Calculated properties

Crystal	Symmetry	System	Functional	Remark	Direct nonradiative multiphonon hole capture cross section at room temperature, initial charge state -2 [cm²]
monoclinic HfO2	P21/c	Be on Hf's site, net spin 1 μB at charge -1 and 0 μB at charge -2	r2SCAN + one-dimensional multiphonon theory with HSE06 coupling	it has rearranged away from the named sites; one charge is never the lowest (negative U); the host also self-traps holes; from an extrapolated curve; near or past the s-wave limit, so it only shows fast capture; such values missed their lab check badly, and real capture can be far faster	4e-15